First-principles data

## intermetallic TiNi3Al2 [P-3m1, no. 164]
DFT-r2SCAN results
density: 6.28 g/cm³
energy above competing phases: 9 meV/atom
cohesive energy: 4.94 eV/atom
states at Fermi level: 0.30 per eV per atom

## A15 Zr3Au, (221)-oriented surface
DFT-r2SCAN results
work function: 3.50 eV

## intermetallic Rb4Li8Bi3 [P-3m1, no. 164]
r2SCAN+rVV10 results
volume: 35.3 Å³ per atom

## Be3ZnPo4 [P3m1]
r2SCAN+rVV10 results
volume: 26.5 Å³ per atom